Simulation summary

When GeGa4Te7 [P-3m1, No. 164] (-3% strain along [1-100], no Poisson relaxation) is calculated with rev-vdW-DF2 (remark: doubtful), the near-Fermi-level density of states (DOS, window half-width ≈ 0.4 eV) is 0.467 states/eV per atom and the E_strain is 6.463 meV atom⁻¹. When ordered Ta0.5Nb0.5C [P3m1, No. 156] is calculated with DFT (LDA), the near-Fermi-level density of states (DOS, window half-width ≈ 0.4 eV) is 0.329 states/eV per atom. When Ga5AlN3Sb3 [Pm, No. 6] (-1% isotropic strain within the (010) plane) is calculated with DFT-PBE, the near-Fermi-level density of states (DOS, window half-width ≈ 0.4 eV) is 0.131 states/eV per atom. We ran GFN1-xTB (tight binding) on NbW3S5Se3 [Pm, No. 6] (+1.5% isotropic strain within the (001) plane) and found that its near-Fermi-level density of states (DOS, window half-width ≈ 0.4 eV) is 0.365 states/eV per atom. We ran DFT-r2SCAN on TlS [I4/mcm] (remark: doubtful) and found that its near-Fermi-level density of states (DOS, window half-width ≈ 0.4 eV) is 0.226 states/eV per atom. We ran DFT-PBEsol on ordered In2.5Ga0.5AlN3Sb [Pm, No. 6] and found that its near-Fermi-level density of states (DOS, window half-width ≈ 0.4 eV) is 0.146 states/eV per atom. We ran rev-vdW-DF2 on ordered Hf0.5Zr0.25Ti0.25S0.5Se1.5 [Cm, No. 8] (-0.75% isotropic strain within the (100) plane) and found that its near-Fermi-level density of states (DOS, window half-width ≈ 0.4 eV) is 0.184 states/eV per atom, its E_strain is 1.205 meV atom⁻¹ and its mean in-plane stress σ∥ (positive = tensile) is -1.044 GPa. We ran rVV10 on ordered SnS0.5Se0.5Te [Cm, No. 8] (in the Mo2SSeTe2 lattice) and found that its near-Fermi-level density of states (DOS, window half-width ≈ 0.4 eV) is 0.517 states/eV per atom. We ran DFT-PBEsol on HfWTi2O8 [Cmmm, No. 65] (uniaxial strain ε = -2% along [100]) and found that its near-Fermi-level density of states (DOS, window half-width ≈ 0.4 eV) is 0.494 states/eV per atom, its spin polarisation of the electronic states near the Fermi level is 21.45 % and its highest spin moment of any atom is 0.303 Bohr magnetons. We ran DFT (LDA) on HfMn6Sn6 [P6/mmm, No. 191] (remark: doubtful: the average over energy may be far from the value at the Fermi level itself, and can even change the other way) and found that its near-Fermi-level density of states (DOS, window half-width ≈ 0.4 eV) is 0.566 states/eV per atom and its spin polarisation of the electronic states near the Fermi level is -1.75 %. When La7Ni3 [P6_3mc, No. 186] (strained +1.5% in shear between [11-20] and [0001]) is calculated with DFT-PBEsol, the near-Fermi-level density of states (DOS, window half-width ≈ 0.4 eV) is 1.091 states/eV per atom, the E_strain is 0.269 meV atom⁻¹ and the shear stress is 0.215 GPa. We ran AM05 on indium (In) [R-3m, No. 166] and found that its near-Fermi-level density of states (DOS, window half-width ≈ 0.4 eV) is 0.442 states/eV per atom. We ran DFT-PBE on Ba3ZrTi2Se9 [P4mm, No. 99] ((100)-plane biaxial strain: +2.4%, cell clamped out of plane) and found that its near-Fermi-level density of states (DOS, window half-width ≈ 0.4 eV) is 0.247 states/eV per atom. When TiTaAl2 [C2/m, No. 12] is calculated with RPBE, the near-Fermi-level density of states (DOS, window half-width ≈ 0.4 eV) is 0.629 states/eV per atom. We ran DFT-PBEsol on La3FeAl2O9 [P4/mmm, No. 123] (-2% isotropic strain within the (001) plane) and found that its near-Fermi-level density of states (DOS, window half-width ≈ 0.4 eV) is 0.161 states/eV per atom, its spin polarisation of the electronic states near the Fermi level is -49.58 % and its mean in-plane stress σ∥ (positive = tensile) is -9.192 GPa. When Ta3Ti2WN6 [P3, No. 143] is calculated with rSCAN, the near-Fermi-level density of states (DOS, window half-width ≈ 0.4 eV) is 0.138 states/eV per atom. When Ag3CuNi2Sn2 [Pm, No. 6] is calculated with DFT-r2SCAN, the near-Fermi-level density of states (DOS, window half-width ≈ 0.4 eV) is 0.400 states/eV per atom. When Al2B4N5As [P3m1, No. 156] (P = 6 GPa) is calculated with optB88-vdW, the near-Fermi-level density of states (DOS, window half-width ≈ 0.4 eV) is 0.167 states/eV per atom. We ran r²SCAN+D3(BJ) on ordered Bi2Se0.5S0.5 [P-3m1, No. 164] and found that its near-Fermi-level density of states (DOS, window half-width ≈ 0.4 eV) is 0.391 states/eV per atom. When FeCr3S8 [R-3, No. 148] is calculated with DFT-PBEsol, the near-Fermi-level density of states (DOS, window half-width ≈ 0.4 eV) is 0.372 states/eV per atom, the spin polarisation of the electronic states near the Fermi level is -85.45 % and the highest spin moment of any atom is 2.176 Bohr magnetons. We ran DFT-PBEsol on Ta4Nb3C7 [R3m] (-1% biaxial strain in the (0001) plane) and found that its near-Fermi-level density of states (DOS, window half-width ≈ 0.4 eV) is 0.324 states/eV per atom, its E_strain is 4.551 meV atom⁻¹ and its mean in-plane stress σ∥ (positive = tensile) is -6.638 GPa. When NbW3Se8 [Pmm2, No. 25] (+3.6% strain along [100], no Poisson relaxation) is calculated with rev-vdW-DF2, the near-Fermi-level density of states (DOS, window half-width ≈ 0.4 eV) is 0.257 states/eV per atom. When SrFeO2 [P4/mmm] (spins alternating (100) planes) is calculated with WC (remark: doubtful), the near-Fermi-level density of states (DOS, window half-width ≈ 0.4 eV) is 0.521 states/eV per atom. We ran DFT (LDA) on ordered PtS0.25SeTe0.75 [Pm, No. 6] (strained +3.6% in shear between [010] and [001]) (remark: doubtful) and found that its near-Fermi-level density of states (DOS, window half-width ≈ 0.4 eV) is 0.310 states/eV per atom. We ran AM05 on V5B2Si T2 phase and found that its near-Fermi-level density of states (DOS, window half-width ≈ 0.4 eV) is 0.464 states/eV per atom. When V12AlSn3 [Pmmm] (+2.25% biaxial strain in the (100) plane, other dimensions held) is calculated with DFT-PBE (remark: doubtful), the near-Fermi-level density of states (DOS, window half-width ≈ 0.4 eV) is 1.304 states/eV per atom. When ordered Hf0.2Ti0.8S0.6Se1.4 [P3m1, No. 156] (+1.2% isotropic strain within the (0001) plane) is calculated with DFT-r2SCAN (remark: doubtful), the near-Fermi-level density of states (DOS, window half-width ≈ 0.4 eV) is 0.187 states/eV per atom. We ran DFT-PBEsol on PtCu3Al8 [C2] and found that its near-Fermi-level density of states (DOS, window half-width ≈ 0.4 eV) is 0.350 states/eV per atom. We ran r²SCAN+rVV10 on Ga3B3N5P [P3m1] (remark: doubtful) and found that its near-Fermi-level density of states (DOS, window half-width ≈ 0.4 eV) is 0.116 states/eV per atom. We ran revPBE on TiZn2 [P6_3/mmc, No. 194] (uniaxial strain ε = -1.5% along [11-20]) and found that its near-Fermi-level density of states (DOS, window half-width ≈ 0.4 eV) is 0.634 states/eV per atom, its spin polarisation of the electronic states near the Fermi level is -11.68 % and its highest spin moment of any atom is 1.007 Bohr magnetons. When TaSi5Ge6 [P-4m2, No. 115] (P = 6 GPa) is calculated with DFT-PBE, the near-Fermi-level density of states (DOS, window half-width ≈ 0.4 eV) is 0.316 states/eV per atom. When ordered Sn1.5Ge0.5C [P3m1, No. 156] (-3.6% isotropic strain within the (0001) plane) is calculated with DFT-PBE, the near-Fermi-level density of states (DOS, window half-width ≈ 0.4 eV) is 0.345 states/eV per atom.